Compound, Space group, Method, Magnetic moment per atom [μB per atom]
Ni4Zn3Ge, I4/mmm, DFT-r2SCAN, 0.00